{"compound": "Ru8GeSi7", "space_group": "P4/mmm", "method": "HSE12s", "density of states within about 0.4 eV of the Fermi level [states/eV per atom]": 0.112}